Simulation summary

When the etch reaction AlF3(s) + 3 Hdmae(g) → Al(dmae)3(g) + 3 HF(g) (dmae = 2-dimethylaminoethoxide) of bulk solid AlF$_3$ (R-3c) is calculated with ωB97M-V//r2SCAN+rVV10 (remark: only r2SCAN+rVV10 has a lab check's verdict), the overall reaction energy per atom removed is 2.95 eV.